The Ti_In-N_O associate in bixbyite indium oxide (space group Ia-3, no. 206) was studied in DFT-HSE06 (remark: N_O–Ti_In(+5) may not be converged), where its E(+3/+5) - E_VBM equals 0.47 eV and its E_CBM - E(+3/+5) equals 2.13 eV.

Within DFT-HSE06, N_Te in BaAl2Te4 (space group P4/nbm, no. 125) (remark: further charges may be stable) is found to have an E(−1/0) - E_VBM of 0.38 eV and an E_CBM - E(−1/0) of 1.87 eV.